Relaxed structures from a DFT study of Si2Cl6 adsorbed on Si-terminated CoSi2(111) precovered with 3.4 acac per nm²

They can include metastable forms and reference structures, such as a clean host or a free molecule. Learned potentials proposed many of the starting structures, and made any amorphous part.

A slab (C25Cl6Co48H35O10Si98), relaxed in rev-vdW-DF2 with the first 72 atoms held:
222
Lattice="13.1029 0 0 -6.5515 11.3475 0 0 0 32.5" pbc="T T F"
Si 4.368 0 6
Si 10.919 0 6
Si 1.092 1.891 6
Si 7.643 1.891 6
Si -2.184 3.783 6
Si 4.368 3.783 6
Si 1.092 5.674 6
Si 7.643 5.674 6
Si -2.184 7.565 6
Si 4.368 7.565 6
Si -5.46 9.456 6
Si 1.092 9.456 6
Co 2.184 0 6.772
Co 8.735 0 6.772
Co -1.092 1.891 6.772
Co 5.46 1.891 6.772
Co 2.184 3.783 6.772
Co 8.735 3.783 6.772
Co -1.092 5.674 6.772
Co 5.459 5.674 6.772
Co -4.368 7.565 6.772
Co 2.184 7.565 6.772
Co -1.092 9.456 6.772
Co 5.459 9.456 6.772
Si 0 0 7.544
Si 6.551 0 7.544
Si 3.276 1.891 7.544
Si 9.827 1.891 7.544
Si 0 3.783 7.544
Si 6.551 3.783 7.544
Si -3.276 5.674 7.544
Si 3.276 5.674 7.544
Si 0 7.565 7.544
Si 6.551 7.565 7.544
Si -3.276 9.456 7.544
Si 3.276 9.456 7.544
Si 2.184 0 9.088
Si 8.735 0 9.088
Si -1.092 1.891 9.088
Si 5.46 1.891 9.088
Si 2.184 3.783 9.088
Si 8.735 3.783 9.088
Si -1.092 5.674 9.088
Si 5.459 5.674 9.088
Si -4.368 7.565 9.088
Si 2.184 7.565 9.088
Si -1.092 9.456 9.088
Si 5.459 9.456 9.088
Co 0 0 9.861
Co 6.551 0 9.861
Co 3.276 1.891 9.861
Co 9.827 1.891 9.861
Co 0 3.783 9.861
Co 6.551 3.783 9.861
Co -3.276 5.674 9.861
Co 3.276 5.674 9.861
Co 0 7.565 9.861
Co 6.551 7.565 9.861
Co -3.276 9.456 9.861
Co 3.276 9.456 9.861
Si 4.368 0 10.633
Si 10.919 0 10.633
Si 1.092 1.891 10.633
Si 7.643 1.891 10.633
Si -2.184 3.783 10.633
Si 4.368 3.783 10.633
Si 1.092 5.674 10.633
Si 7.643 5.674 10.633
Si -2.184 7.565 10.633
Si 4.368 7.565 10.633
Si -5.46 9.456 10.633
Si 1.092 9.456 10.633
Si 13.086 0.002 12.172
Si 3.275 1.894 12.163
Si 9.832 1.889 12.178
Si -0.003 3.782 12.182
Si 6.548 3.782 12.174
Si 3.279 5.676 12.179
Si 9.825 5.674 12.179
Si 0.013 7.565 12.182
Si 6.533 7.568 12.174
Si -3.275 9.446 12.165
Si 3.278 9.46 12.179
Si 0.017 11.332 12.171
Co 7.651 1.888 12.944
Co 7.631 5.674 12.928
Co -2.174 7.569 12.931
Co 4.356 7.569 12.947
Co 1.104 9.444 12.949
Co -2.17 11.335 12.946
Co 10.923 0.004 12.963
Co 1.087 1.892 12.984
Co -2.186 3.79 12.951
Co 4.369 3.777 12.973
Co 1.094 5.679 12.953
Co 7.628 9.453 12.964
Si -4.36 11.34 13.547
Si 5.465 1.878 13.605
Si 2.183 3.79 13.643
Si -4.364 7.566 13.629
Si 11.997 1.898 13.69
Si 8.726 3.779 13.66
Si -1.085 5.672 13.677
Si 5.452 5.681 13.683
Si 2.187 7.559 13.726
Si -1.08 9.457 13.688
Si 5.44 9.454 13.689
Si 2.18 11.345 13.681
Si 7.627 5.722 15.243
Si -2.147 7.561 15.238
Si 10.875 0.012 15.307
Si 7.623 1.918 15.286
Si 4.374 3.843 15.333
Si 10.882 3.801 15.284
Si 1.092 5.666 15.292
Si 4.345 7.577 15.283
Si 1.115 9.429 15.276
Si 7.578 9.423 15.324
Si -2.174 11.314 15.285
Si 1.022 1.917 15.351
Co -4.411 11.341 15.747
Co 5.423 1.887 15.829
Co 2.196 3.763 15.893
Co 8.692 3.832 15.936
Co -4.334 7.585 15.89
Co 8.693 0.02 15.954
Co 11.952 1.919 15.977
Co -1.097 5.677 15.967
Co 5.456 5.721 15.969
Co 2.193 7.521 16.036
Co -1.063 9.455 15.987
Co 5.396 9.46 15.97
Si 3.262 1.845 16.614
Si 9.807 5.702 16.61
Si -3.265 9.461 16.579
Si 6.551 0.017 16.747
Si 9.722 1.94 16.718
Si -0.01 3.809 16.699
Si 6.53 3.821 16.652
Si 6.623 7.541 16.726
Si 0.007 7.575 16.678
Si 6.555 11.332 16.669
Si 3.27 5.64 16.823
Si 3.157 9.487 16.788
H 11.057 0.321 18.023
H 4.641 7.961 18.059
O 6.271 3.12 18.236
O -3.563 10.001 18.189
O 3.213 1.397 18.275
O 6.345 0.328 18.444
O 0.57 4.005 18.381
O 0.354 0.001 18.46
O 9.497 2.134 18.54
O 6.99 7.575 18.508
O 3.335 5.301 18.567
O 2.926 9.565 18.634
H -1.458 5.85 18.669
C 11.344 0.811 18.954
C 4.903 8.434 19.008
C 12.658 0.581 19.332
H 8.223 4.691 19.317
C 0.34 4.941 19.285
H -1.625 8.468 19.325
C 10.398 1.737 19.402
C 6.807 3.119 19.431
C 6.213 8.178 19.387
C -3.055 10.023 19.393
C 3.41 1.175 19.544
C 3.872 9.246 19.484
H -1.71 4.401 19.63
C -1.073 5.293 19.559
C 6.698 0.624 19.67
H 6.594 5.224 19.733
C 2.764 5.557 19.722
H -3.267 7.916 19.689
C 7.327 4.424 19.922
C -2.542 8.72 19.902
C 1.389 5.556 19.978
H 0.957 10.039 20.046
C 6.906 1.922 20.147
H 4.312 3.021 20.071
C -2.984 11.234 20.085
H 2.558 2.991 20.272
C 3.473 2.389 20.405
H -1.184 5.924 20.451
H 4.501 6.545 20.518
H 7.532 9.439 20.491
C 0.19 1.013 20.614
H 0.439 2.089 20.558
C 0.337 10.788 20.565
C 6.909 8.541 20.658
H 1.13 0.466 20.761
C 10.324 2.341 20.772
H 9.613 3.173 20.776
C 3.717 5.848 20.846
H -0.635 10.315 20.767
H 1.093 6.059 20.9
H 7.594 7.725 20.933
C 3.706 9.753 20.882
H 3.064 10.64 20.887
H 7.591 4.393 20.987
H -2.299 8.747 20.972
H 11.305 2.704 21.109
H -2.716 11.188 21.142
H 7.244 2.002 21.182
H 4.222 4.919 21.163
H 4.671 10.008 21.338
H -0.473 0.859 21.476
H 9.99 1.587 21.506
H 3.605 2.141 21.467
H 6.221 8.727 21.49
H 3.234 8.975 21.511
H 0.794 11.065 21.525
H 3.192 6.257 21.721
Cl 9.542 5.978 22.377
Cl 0.308 8.067 22.734
Cl 0.013 4.858 23.638
Cl -3.392 8.953 23.895
Si -2.859 6.976 24.022
Si -0.523 6.782 24.097
Cl 9.431 6.155 25.714
Cl 0.151 7.26 25.972

A slab (C25Cl6Co48H35O10Si98), relaxed in rev-vdW-DF2 with the first 72 atoms held:
222
Lattice="13.1029 0 0 -6.5515 11.3475 0 0 0 32.5" pbc="T T F"
Si 4.368 0 6
Si 10.919 0 6
Si 1.092 1.891 6
Si 7.643 1.891 6
Si -2.184 3.783 6
Si 4.368 3.783 6
Si 1.092 5.674 6
Si 7.643 5.674 6
Si -2.184 7.565 6
Si 4.368 7.565 6
Si -5.46 9.456 6
Si 1.092 9.456 6
Co 2.184 0 6.772
Co 8.735 0 6.772
Co -1.092 1.891 6.772
Co 5.46 1.891 6.772
Co 2.184 3.783 6.772
Co 8.735 3.783 6.772
Co -1.092 5.674 6.772
Co 5.459 5.674 6.772
Co -4.368 7.565 6.772
Co 2.184 7.565 6.772
Co -1.092 9.456 6.772
Co 5.459 9.456 6.772
Si 0 0 7.544
Si 6.551 0 7.544
Si 3.276 1.891 7.544
Si 9.827 1.891 7.544
Si 0 3.783 7.544
Si 6.551 3.783 7.544
Si -3.276 5.674 7.544
Si 3.276 5.674 7.544
Si 0 7.565 7.544
Si 6.551 7.565 7.544
Si -3.276 9.456 7.544
Si 3.276 9.456 7.544
Si 2.184 0 9.088
Si 8.735 0 9.088
Si -1.092 1.891 9.088
Si 5.46 1.891 9.088
Si 2.184 3.783 9.088
Si 8.735 3.783 9.088
Si -1.092 5.674 9.088
Si 5.459 5.674 9.088
Si -4.368 7.565 9.088
Si 2.184 7.565 9.088
Si -1.092 9.456 9.088
Si 5.459 9.456 9.088
Co 0 0 9.861
Co 6.551 0 9.861
Co 3.276 1.891 9.861
Co 9.827 1.891 9.861
Co 0 3.783 9.861
Co 6.551 3.783 9.861
Co -3.276 5.674 9.861
Co 3.276 5.674 9.861
Co 0 7.565 9.861
Co 6.551 7.565 9.861
Co -3.276 9.456 9.861
Co 3.276 9.456 9.861
Si 4.368 0 10.633
Si 10.919 0 10.633
Si 1.092 1.891 10.633
Si 7.643 1.891 10.633
Si -2.184 3.783 10.633
Si 4.368 3.783 10.633
Si 1.092 5.674 10.633
Si 7.643 5.674 10.633
Si -2.184 7.565 10.633
Si 4.368 7.565 10.633
Si -5.46 9.456 10.633
Si 1.092 9.456 10.633
Si -0.005 0.015 12.135
Si 3.289 1.901 12.128
Si 9.839 1.897 12.139
Si -0.002 3.785 12.134
Si 6.566 3.802 12.133
Si -3.276 5.672 12.141
Si 3.285 5.704 12.144
Si 6.54 7.587 12.142
Si -3.262 9.467 12.135
Si 3.27 9.462 12.15
Si 0.019 11.334 12.139
Si 0.02 7.589 12.159
Co 4.403 0.005 13.014
Co 10.929 0.023 13.018
Co 1.105 1.923 13.003
Co 7.664 1.912 12.995
Co -2.172 3.797 13.005
Co 4.393 3.822 12.989
Co 1.104 5.694 12.982
Co 7.653 5.707 12.996
Co -2.168 7.578 12.957
Co -5.458 9.482 13.009
Co 4.361 7.597 13.06
Co 1.103 9.467 13.087
Si 2.198 0.02 13.475
Si 5.47 1.906 13.482
Si 2.198 3.795 13.511
Si 8.735 3.79 13.538
Si -1.083 5.677 13.535
Si -4.356 7.585 13.523
Si 8.744 0.011 13.56
Si -1.091 1.893 13.567
Si 5.456 5.689 13.56
Si 2.176 7.547 13.625
Si -1.094 9.435 13.615
Si 5.456 9.471 13.565
Si 7.249 1.254 15.234
Si 3.996 3.119 15.242
Si 0.75 5.001 15.233
Si 7.253 5.046 15.226
Si -2.517 6.961 15.204
Si -2.589 10.66 15.239
Si 0.692 1.218 15.257
Si 10.543 3.138 15.253
Si 3.99 6.89 15.315
Si 0.738 8.799 15.331
Si 7.227 8.77 15.256
Si 3.996 10.718 15.284
Co 5.039 1.188 15.548
Co -4.796 10.643 15.512
Co 1.82 3.059 15.606
Co 11.624 1.251 15.741
Co 8.328 3.144 15.688
Co -1.46 5.02 15.694
Co 5.073 4.983 15.706
Co 8.387 6.907 15.664
Co 5.037 8.786 15.707
Co 1.793 10.705 15.709
Co 1.81 6.862 15.819
Co -1.45 8.821 15.839
Si 9.453 5.044 16.444
Si 2.876 1.141 16.52
Si 6.137 3.076 16.537
Si -0.374 6.91 16.548
Si -3.687 8.819 16.524
Si 9.388 1.275 16.584
Si -0.336 3.145 16.567
Si 2.877 4.909 16.641
Si 6.226 6.861 16.574
Si 6.219 10.642 16.57
Si -0.388 10.759 16.628
Si 2.844 8.821 16.655
H 4.131 10.966 17.925
H 4.242 7.198 17.957
O 2.838 0.782 18.2
O 5.945 2.547 18.185
O -3.919 9.315 18.163
O 0.137 3.435 18.255
O 6.591 6.854 18.325
O -0.422 11.116 18.317
O 9.198 1.509 18.38
O 2.966 4.678 18.394
O 6.518 10.618 18.355
H -1.992 5.196 18.528
O 2.585 8.885 18.466
C 10.967 0.099 18.86
C 4.512 7.679 18.898
C -0.08 4.447 19.081
H 7.901 4.139 19.219
C 5.837 7.463 19.233
C 5.727 11.193 19.237
C 10.068 1.079 19.269
H -1.864 7.861 19.251
C -3.327 9.388 19.327
C 6.528 2.532 19.354
C -1.492 4.762 19.422
C 3.491 8.514 19.354
C 6.463 0.032 19.55
C 3.088 0.552 19.455
C 2.36 5.01 19.511
H -2.048 3.843 19.652
H 6.286 4.618 19.736
C 0.975 5.108 19.712
H -3.48 7.29 19.688
C 7.047 3.832 19.859
C -2.764 8.112 19.852
H 0.68 9.423 19.871
H 3.949 2.427 19.964
C -3.247 10.616 19.99
C 6.649 1.327 20.053
H 2.202 2.342 20.199
H 7.31 8.686 20.151
C 3.139 1.769 20.318
H -1.567 5.472 20.255
H 0.098 1.342 20.439
H 4.232 5.658 20.359
C 6.599 7.894 20.439
C 0.108 10.182 20.425
C 12.933 0.271 20.51
C 10.011 1.724 20.619
H 9.369 2.611 20.592
H 0.685 5.693 20.588
C 3.271 5.241 20.684
H -0.869 9.739 20.668
H -5.788 11.058 20.651
H 7.195 7.044 20.81
C 3.258 8.977 20.752
H 2.98 10.039 20.767
H 7.371 3.778 20.907
H -2.483 8.167 20.914
H 11.011 2.014 20.971
H -2.931 10.59 21.035
H 6.998 1.393 21.085
H 3.473 4.286 21.2
H 2.417 8.407 21.189
H 5.962 8.259 21.252
H 12.277 0.138 21.381
H 9.602 1.023 21.367
H 3.298 1.528 21.377
H 2.804 5.911 21.421
H 4.134 8.816 21.39
H 0.617 10.437 21.365
Cl 9.337 5.462 22.388
Cl 0.149 3.402 22.734
Cl -0.076 6.73 23.151
Si -0.569 4.894 23.941
Si 10.199 4.728 24.098
Cl 9.656 2.762 24.342
Cl 9.55 5.824 25.704
Cl 0.267 4.716 25.805

A slab (C25Cl6Co48H35O10Si98), relaxed in rev-vdW-DF2 with the first 72 atoms held:
222
Lattice="13.1029 0 0 -6.5515 11.3475 0 0 0 32.5" pbc="T T F"
Si 4.368 0 6
Si 10.919 0 6
Si 1.092 1.891 6
Si 7.643 1.891 6
Si -2.184 3.783 6
Si 4.368 3.783 6
Si 1.092 5.674 6
Si 7.643 5.674 6
Si -2.184 7.565 6
Si 4.368 7.565 6
Si -5.46 9.456 6
Si 1.092 9.456 6
Co 2.184 0 6.772
Co 8.735 0 6.772
Co -1.092 1.891 6.772
Co 5.46 1.891 6.772
Co 2.184 3.783 6.772
Co 8.735 3.783 6.772
Co -1.092 5.674 6.772
Co 5.459 5.674 6.772
Co -4.368 7.565 6.772
Co 2.184 7.565 6.772
Co -1.092 9.456 6.772
Co 5.459 9.456 6.772
Si 0 0 7.544
Si 6.551 0 7.544
Si 3.276 1.891 7.544
Si 9.827 1.891 7.544
Si 0 3.783 7.544
Si 6.551 3.783 7.544
Si -3.276 5.674 7.544
Si 3.276 5.674 7.544
Si 0 7.565 7.544
Si 6.551 7.565 7.544
Si -3.276 9.456 7.544
Si 3.276 9.456 7.544
Si 2.184 0 9.088
Si 8.735 0 9.088
Si -1.092 1.891 9.088
Si 5.46 1.891 9.088
Si 2.184 3.783 9.088
Si 8.735 3.783 9.088
Si -1.092 5.674 9.088
Si 5.459 5.674 9.088
Si -4.368 7.565 9.088
Si 2.184 7.565 9.088
Si -1.092 9.456 9.088
Si 5.459 9.456 9.088
Co 0 0 9.861
Co 6.551 0 9.861
Co 3.276 1.891 9.861
Co 9.827 1.891 9.861
Co 0 3.783 9.861
Co 6.551 3.783 9.861
Co -3.276 5.674 9.861
Co 3.276 5.674 9.861
Co 0 7.565 9.861
Co 6.551 7.565 9.861
Co -3.276 9.456 9.861
Co 3.276 9.456 9.861
Si 4.368 0 10.633
Si 10.919 0 10.633
Si 1.092 1.891 10.633
Si 7.643 1.891 10.633
Si -2.184 3.783 10.633
Si 4.368 3.783 10.633
Si 1.092 5.674 10.633
Si 7.643 5.674 10.633
Si -2.184 7.565 10.633
Si 4.368 7.565 10.633
Si -5.46 9.456 10.633
Si 1.092 9.456 10.633
Si 13.087 -0.001 12.173
Si 3.274 1.891 12.163
Si 9.833 1.887 12.178
Si -0.003 3.779 12.183
Si 6.55 3.78 12.173
Si -3.276 5.673 12.179
Si 3.277 5.674 12.178
Si 0.012 7.563 12.182
Si 6.535 7.566 12.173
Si -3.275 9.445 12.165
Si 3.278 9.459 12.178
Si 0.018 11.33 12.171
Co 7.653 1.885 12.944
Co -2.185 3.788 12.948
Co 7.634 5.671 12.93
Co -2.173 7.568 12.933
Co 4.356 7.567 12.947
Co 1.104 9.442 12.949
Co -2.169 11.332 12.946
Co 10.924 0.003 12.963
Co 1.087 1.888 12.982
Co 4.368 3.774 12.97
Co 1.093 5.675 12.952
Co 7.629 9.449 12.967
Si 5.466 1.876 13.597
Si 2.183 3.786 13.644
Si -4.363 7.563 13.627
Si -4.36 11.337 13.552
Si 11.998 1.896 13.697
Si 8.728 3.775 13.662
Si -1.086 5.669 13.678
Si 5.453 5.679 13.673
Si 2.186 7.556 13.72
Si -1.08 9.456 13.692
Si 5.44 9.452 13.687
Si 2.181 11.342 13.684
Si 7.634 5.714 15.246
Si -2.145 7.559 15.242
Si 10.876 0.016 15.305
Si 1.021 1.913 15.348
Si 7.629 1.91 15.288
Si 4.374 3.842 15.328
Si 10.887 3.795 15.281
Si 1.087 5.655 15.291
Si 4.342 7.573 15.283
Si 1.114 9.424 15.276
Si 7.574 9.42 15.33
Si -2.176 11.312 15.285
Co 5.426 1.888 15.818
Co -4.414 11.335 15.754
Co 2.195 3.757 15.897
Co 8.698 3.822 15.939
Co -4.331 7.582 15.886
Co 8.694 0.011 15.959
Co 11.957 1.918 15.989
Co -1.099 5.67 15.969
Co 5.461 5.718 15.954
Co 2.186 7.512 16.025
Co -1.062 9.456 15.993
Co 5.389 9.458 15.966
Si 3.264 1.847 16.598
Si 6.531 3.816 16.644
Si 9.808 5.696 16.612
Si -3.263 9.46 16.594
Si 6.55 0.017 16.749
Si 9.729 1.93 16.727
Si -0.006 3.808 16.724
Si 6.625 7.537 16.719
Si 0.002 7.569 16.677
Si 6.548 11.328 16.672
Si 3.273 5.635 16.803
Si 3.153 9.477 16.785
H 11.026 0.251 18.034
H 4.634 7.928 18.021
O 3.247 1.298 18.228
O 6.256 3.166 18.245
O -3.551 9.928 18.226
O 6.328 0.394 18.433
O 0.584 4.043 18.406
O 9.495 2.1 18.547
O 3.37 5.31 18.548
O 6.984 7.592 18.495
O -6.218 11.305 18.464
O 2.863 9.459 18.622
H -1.5 5.809 18.693
C 11.311 0.733 18.97
C 4.865 8.374 18.992
C 12.628 0.506 19.345
H 8.261 4.686 19.29
C 0.369 5.014 19.28
C 10.381 1.678 19.412
C 6.805 3.159 19.434
C 6.183 8.182 19.367
H -1.606 8.445 19.416
C -3.044 9.994 19.43
C 3.393 1.145 19.513
C 3.777 9.097 19.489
C -1.044 5.34 19.597
C 6.686 0.667 19.661
H 6.656 5.271 19.724
C 2.803 5.599 19.697
H -1.633 4.429 19.778
H -3.247 7.896 19.783
C 7.367 4.451 19.91
C 1.423 5.654 19.936
H 4.252 3.019 20.013
C -2.527 8.709 19.979
H 0.949 10.082 19.972
H 2.49 2.979 20.116
C -2.991 11.221 20.094
C 6.892 1.962 20.15
C 3.4 2.392 20.326
H 7.701 9.304 20.337
H -1.133 6.032 20.443
H 4.641 6.378 20.504
C 0.358 10.821 20.534
C 0.16 0.924 20.632
H 0.423 1.996 20.575
C 6.876 8.627 20.612
H 1.093 0.366 20.779
C 10.313 2.288 20.779
H 9.635 3.148 20.774
C 3.753 5.824 20.837
H 1.136 6.194 20.842
H -0.605 10.347 20.778
C 3.499 9.438 20.917
H 7.65 4.421 20.97
H 3.391 10.527 21.044
H 11.303 2.611 21.129
H 7.324 7.754 21.117
H -2.291 8.762 21.051
H 7.24 2.035 21.182
H 4.1 4.854 21.236
H 2.541 8.979 21.212
H -2.739 11.206 21.156
H 6.213 9.143 21.314
H 3.474 2.187 21.403
H 12.596 0.777 21.492
H 9.938 1.552 21.512
H 0.866 11.085 21.471
H 4.276 9.062 21.59
H 3.264 6.361 21.663
Cl -3.462 6.028 22.431
Cl 0.373 3.884 22.931
Cl 0.211 7.194 23.443
Si -0.373 5.353 24.144
Si -2.715 5.26 24.176
Cl 9.781 3.311 24.38
Cl -3.415 6.361 25.755
Cl 0.345 5.088 26.045

A slab (C25Cl6Co48H35O10Si98), relaxed in rev-vdW-DF2 with the first 72 atoms held:
222
Lattice="13.1029 0 0 -6.5515 11.3475 0 0 0 32.5" pbc="T T F"
Si 4.368 0 6
Si 10.919 0 6
Si 1.092 1.891 6
Si 7.643 1.891 6
Si -2.184 3.783 6
Si 4.368 3.783 6
Si 1.092 5.674 6
Si 7.643 5.674 6
Si -2.184 7.565 6
Si 4.368 7.565 6
Si -5.46 9.456 6
Si 1.092 9.456 6
Co 2.184 0 6.772
Co 8.735 0 6.772
Co -1.092 1.891 6.772
Co 5.46 1.891 6.772
Co 2.184 3.783 6.772
Co 8.735 3.783 6.772
Co -1.092 5.674 6.772
Co 5.459 5.674 6.772
Co -4.368 7.565 6.772
Co 2.184 7.565 6.772
Co -1.092 9.456 6.772
Co 5.459 9.456 6.772
Si 0 0 7.544
Si 6.551 0 7.544
Si 3.276 1.891 7.544
Si 9.827 1.891 7.544
Si 0 3.783 7.544
Si 6.551 3.783 7.544
Si -3.276 5.674 7.544
Si 3.276 5.674 7.544
Si 0 7.565 7.544
Si 6.551 7.565 7.544
Si -3.276 9.456 7.544
Si 3.276 9.456 7.544
Si 2.184 0 9.088
Si 8.735 0 9.088
Si -1.092 1.891 9.088
Si 5.46 1.891 9.088
Si 2.184 3.783 9.088
Si 8.735 3.783 9.088
Si -1.092 5.674 9.088
Si 5.459 5.674 9.088
Si -4.368 7.565 9.088
Si 2.184 7.565 9.088
Si -1.092 9.456 9.088
Si 5.459 9.456 9.088
Co 0 0 9.861
Co 6.551 0 9.861
Co 3.276 1.891 9.861
Co 9.827 1.891 9.861
Co 0 3.783 9.861
Co 6.551 3.783 9.861
Co -3.276 5.674 9.861
Co 3.276 5.674 9.861
Co 0 7.565 9.861
Co 6.551 7.565 9.861
Co -3.276 9.456 9.861
Co 3.276 9.456 9.861
Si 4.368 0 10.633
Si 10.919 0 10.633
Si 1.092 1.891 10.633
Si 7.643 1.891 10.633
Si -2.184 3.783 10.633
Si 4.368 3.783 10.633
Si 1.092 5.674 10.633
Si 7.643 5.674 10.633
Si -2.184 7.565 10.633
Si 4.368 7.565 10.633
Si -5.46 9.456 10.633
Si 1.092 9.456 10.633
Si 6.559 0.005 12.181
Si 3.281 1.894 12.18
Si 9.819 1.881 12.187
Si 0.002 3.786 12.169
Si 6.551 3.764 12.184
Si 3.282 5.66 12.182
Si 9.812 5.677 12.174
Si 0.007 7.577 12.174
Si 6.556 7.554 12.18
Si 3.282 9.436 12.183
Si -3.281 9.459 12.168
Si 6.537 11.344 12.179
Co 1.084 1.893 12.93
Co 10.916 3.78 12.923
Co 1.098 5.683 12.927
Co 4.386 7.534 12.949
Co 7.639 9.451 12.933
Co 4.351 11.334 12.946
Co 4.375 0.003 12.966
Co 7.65 1.881 12.964
Co 4.372 3.774 12.958
Co 7.628 5.665 12.956
Co -2.19 7.571 12.963
Co 1.111 9.468 12.967
Si 2.179 0.003 13.636
Si -1.09 5.674 13.618
Si -1.076 9.458 13.626
Si 5.466 1.89 13.73
Si 12.001 1.883 13.664
Si 2.179 3.783 13.69
Si 8.74 3.785 13.686
Si 5.474 5.634 13.746
Si 2.192 7.569 13.703
Si 8.726 7.566 13.688
Si 5.45 9.447 13.7
Si 8.731 0.002 13.776
Si -2.142 3.811 15.234
Si 1.077 5.709 15.238
Si 4.402 7.489 15.223
Si 7.607 9.452 15.243
Si 4.332 0.049 15.297
Si 1.083 1.92 15.251
Si 7.651 1.907 15.284
Si 4.33 3.76 15.275
Si 7.64 5.662 15.279
Si -2.202 7.532 15.312
Si 1.114 9.477 15.304
Si 4.343 11.299 15.26
Co 2.135 0.024 15.892
Co 12.016 1.872 15.939
Co -1.062 5.692 15.865
Co -1.131 9.449 15.858
Co 5.45 1.92 16.039
Co 2.145 3.798 15.984
Co 8.775 3.814 15.975
Co 2.232 7.607 16.014
Co 8.725 7.569 15.98
Co 5.403 9.411 16.015
Co 8.71 0.047 16.112
Co 5.494 5.596 16.078
Si 9.875 1.974 16.536
Si 3.172 5.678 16.602
Si 6.576 7.572 16.623
Si -3.292 9.464 16.616
Si 6.504 11.322 16.61
Si 6.486 0.02 16.673
Si -0.032 3.763 16.723
Si 0.028 7.596 16.694
Si 3.232 1.883 16.804
Si 6.643 3.729 16.813
Si -3.229 5.682 16.77
Si 3.526 9.014 17.184
O 4.333 5.448 17.934
O 2.761 10.492 17.943
O -3.304 10.248 18.218
O -0.085 10.416 18.182
O -0.548 4.134 18.395
O -2.995 5.89 18.5
O 0.014 7.487 18.453
O 3.173 1.899 18.588
O 6.81 3.786 18.568
H 12.014 1.453 18.769
O 4.041 8.345 18.772
H 7.157 9.183 18.93
H 8.024 1.112 18.971
H 9.632 1.795 19.051
C 3.027 10.998 19.14
C 4.171 5.314 19.231
H -4.513 8.173 19.181
C -4.161 10.289 19.209
H 5.465 1.108 19.349
C -1.239 3.494 19.316
H 2.085 4.977 19.26
H 2.532 6.671 19.412
C -0.532 10.385 19.402
C 9.001 0.976 19.455
C -5.001 9.099 19.507
C -0.839 2.104 19.64
C 2.687 1.415 19.702
H 0.25 2.012 19.747
C 6.361 4.134 19.747
C -2.949 5.324 19.685
C 2.82 5.659 19.737
C -0.266 7.879 19.663
C 4.244 8.998 19.887
C 2.24 0.111 19.956
C -2.276 4.143 20.004
C 5.668 0.319 20.088
C 5.179 4.812 20.052
C -0.601 9.17 20.09
C 3.799 10.303 20.071
H -0.141 5.818 20.264
H 8.339 6.201 20.445
H 8.924 1.115 20.543
H 11.76 1.722 20.537
H 5.684 7.561 20.546
H 1.927 3.234 20.562
H 8.231 3.509 20.588
H 7.843 9.054 20.575
H 4.8 0.187 20.748
H 6.518 0.635 20.715
C 9.393 6.069 20.742
C -0.133 6.813 20.72
C 2.62 2.417 20.819
H 2.748 5.565 20.829
C 7.183 3.61 20.893
H -3.284 7.081 20.857
H -4.861 11.34 20.893
H 3.612 2.878 20.952
H 10.56 3.695 20.966
C 4.93 8.236 20.974
H 3.992 10.787 21.026
H 4.968 4.885 21.122
H -0.894 9.245 21.141
H 6.823 2.612 21.194
H 0.817 6.948 21.266
H -0.941 6.89 21.461
H 4.202 7.607 21.518
H 9.44 5.559 21.714
H 5.397 8.913 21.7
H 2.299 1.959 21.763
H 7.112 4.264 21.773
Cl 1.684 10.367 22.949
Cl 12.541 0.198 23.054
Cl 9.14 2.187 23.548
Si 9.147 0.271 24.291
Si 4.829 10.993 24.658
Cl 4.949 8.963 24.917
Cl 8.131 0.221 26.07
Cl 12.072 0.597 26.336
